LiMnF$_{3}$ (P6$_{3}$22); MACE-MPA-0 (machine-learned potential) (remark: not the ground state); structural energy difference relative to the Pccn form 2.05 meV/atom
alpha-quartz silicon dioxide; PBE (remark: doubtful: it includes the strain energy of another functional's geometry); structural energy difference relative to the Pccn form -7.29 meV/atom